Calculated properties

Calculations on the reaction O-Co(C5H5)* + NH3 → O-Co(NH2)* + CpH (co-reactant's ligand exchange; following O-H* + CoCp2 → O-Co(C5H5)* + CpH; the grafted Co is bonded to one O and one OH of the surface) on OH-terminated α-cristobalite SiO2(101), 4.9 single SiOH/nm² (1.63 nm² cell) with r2SCAN+rVV10 (remark: the reference surface isn't in its lowest form) yield a length of the longest of 5 scissile Co–C bonds in the TS geometry of 2.11 Å and a lower bound on the imaginary frequency of the transition state of 123 1/cm.